Computed values

1. Cu11V6O26 [P-1]: r²SCAN elastic constant (C44) 46.5 GPa, elastic constant (C55) 52.7 GPa, elastic constant (C66) 39.2 GPa, elastic constant (C14) 0.8 GPa, elastic constant (C15) 0.3 GPa, elastic constant (C16) 8.4 GPa
2. TiPdP [Pnma]: r²SCAN elastic constant (C11) 229 GPa, elastic constant (C12) 141 GPa, elastic constant (C13) 124 GPa, elastic constant (C22) 219 GPa, elastic constant (C23) 137 GPa, elastic constant (C33) 292 GPa
3. monoclinic Ca4Ni3(CN)2C [C2/m]: r²SCAN elastic constant (C44) 29.6 GPa, elastic constant (C55) 73.0 GPa, elastic constant (C66) 19.8 GPa, elastic constant (C15) -32.4 GPa, elastic constant (C25) 7.9 GPa, elastic constant (C35) -10.7 GPa
4. hexagonal LiPrGe [P-62m]: r²SCAN elastic constant (C11) 94.3 GPa, elastic constant (C12) 31.2 GPa, elastic constant (C13) 35.5 GPa, elastic constant (C33) 120 GPa, elastic constant (C44) 51.9 GPa